## TiMoN2 [P63/mmc]
r²SCAN results
energy of formation: -1.0 eV/atom

## PrMg8Zn4 [I4/mmm], (112) surface
r²SCAN results
surface energy: 1.0 J/m2

## Dy4Te3S4 [C2/m]
r²SCAN results
shear modulus: 27 GPa
Young's modulus: 70 GPa

## Zn3NiSn4P16O48 [P1]
HSE results
theoretical band gap: 4.2 eV

## NiGa15Si16O48 [P31m]
r²SCAN results
shear modulus: 77 GPa
Young's modulus: 198 GPa

## Nb5W2 [R-3m]
r²SCAN results
bulk modulus: 210 GPa

## CaZnBi2 [I4/mmm]
r2SCAN+rVV10 results
density: 8.02 g/cm³
cohesive energy: 2.71 eV/atom
states at Fermi level: 0.17 per eV per atom

## CaIn2I8 [C2/m]
r2SCAN+rVV10 results
binding energy of a hydrogen-like donor: 218.75 meV
orbital radius of a hydrogen-like donor: 6.2 Å
static permittivity that screens a point charge: 5.4

## ErCu2In [Fm-3m]
r²SCAN results
energy of formation: -0.4 eV/atom

## CsAsTe2 [P21/c]
r2SCAN+rVV10 results
elongation of the equilibrium shape: 1.05
flatness of the equilibrium shape: 1.148
share of the equilibrium shape on its main form of face: 35 %
mean surface energy of the equilibrium shape: 0.21 J/m²
formation energy of a 5 nm particle: -0.493 eV per atom
sphericity of the equilibrium shape: 0.92

## CdAlSbTe [Pca21]
r2SCAN+rVV10 results
net moment: 0.0 μB/atom

## MgCdSn2As4 [I-4]
r2SCAN+rVV10 results
energy of formation: -0.3 eV/atom